Calculated properties

Within rev-vdW-DF2, SiMe4 adsorbed on bare Cu(100) (intact molecule, surface coverage 0.99 nm^-2) (remark: the same calculation in r2SCAN+rVV10 missed its lab check) is found to have an adsorption energy (negative if bound) of -0.39 eV.
InSb (F-43m) at a substitutional Bi doping level of 9.0×10²⁰ cm⁻³ (Sb-site dopant fraction x = 6.25%) (periodic dopant array, charge state q = 0, cell fixed to the undoped r2SCAN+rVV10 lattice, no SOC) was studied in TASK on r2SCAN geometries (remark: the same calculation in HSE06 missed its lab check), where its calculated change in the band gap on doping (between the host-like band edges) equals -0.092 eV.
Within TASK on r2SCAN geometries, AlP (F-43m) with Mg on 1.56% of the Al sites (3.8×10²⁰ cm⁻³) (periodic array of neutral dopants, at the undoped r2SCAN lattice, no spin-orbit coupling) (remark: not checked against measurements) is found to have a Fermi level below the valence band edge of 0.072 eV and a Fermi level below the conduction band edge of 2.520 eV.
a C vacancy near the interface of nitridated SiO2 with the polar faces of 4H-SiC (0.8 Å into the 4H-SiC from interface 2, the C face, (000-1), of 4H-SiC against nitrided SiO2, at a site bonded to 1 O + 3 Si, Fermi level at the VBM of 4H-SiC, against graphite) was studied in HSE06 (remark: one site in one model; the defect moves or rebonds away from this site; not checked against measurements), where its formation energy (charge +2) equals -1.18 eV.